Calculated properties

HSE06 run on triclinic RuLaBa2O6 (P-1, No. 2), -0.5% biaxial strain parallel to (100) (remark: not the ground state) finished: magnetization M = 0.30 Bohr magnetons per atom
LDA run on orthorhombic MnCa2O3 (Immm, No. 71), same cell size and shape as Ca2CuO3 finished: magnetization M = 0.54 Bohr magnetons per atom
r²SCAN run on tetragonal AuNiPd4 (P4/mmm, No. 123) (remark: doubtful) finished: magnetization M = 0.34 Bohr magnetons per atom
v2-sregTM run on Eu10MgCd (I4/mmm) finished: magnetization M = 6.30 Bohr magnetons per atom
PBEsol+SOC run on cubic SnAgTi (F-43m, No. 216), same cell size and shape as ScAgSn finished: magnetization M = 0.24 Bohr magnetons per atom
PBEsol run on hexagonal Mn3Ge (P63/mmc, No. 194), +1.2% biaxial strain parallel to (11-20) finished: magnetization M = 1.12 Bohr magnetons per atom [measured: unstrained Mn3Ge (D0_22, I4/mmm): saturation moment per atom = 0.23 μB (298 K, composition Mn3.4Ge)]
PBEsol run on cubic FeTiBa2O6 (Fm-3m, No. 225) finished: magnetization M = 0.20 Bohr magnetons per atom
optPBE-vdW run on Sr2CrSbO6 (C2/m) finished: magnetization M = 0.30 Bohr magnetons per atom